Simulation summary

According to MEAM (force field), MnFeCo6 (I4/mmm) has an E − E(Cmmm ordering) of -1.607 meV atom⁻¹.